DFT results

compound, case, theory, remark, ¹⁷O quadrupole coupling constant (C_Q) [MHz]
glassy InGaZnO4, "O atom (bonded to 2 In and 2 Ga; 2.99 Å from the defect) at an O vacancy holding two H (charge +2; as one H on metal and a hydroxyl; the missing O was bonded to 2 In, 1 Ga and 1 Zn; nearest metals Ga at 2.0 Å, In at 2.2 Å, Zn at 2.5 Å, In at 2.5 Å and Zn at 3.2 Å)", HSE06 on r2SCAN geometries, such values missed their lab check; a learned potential made the glass, -2.19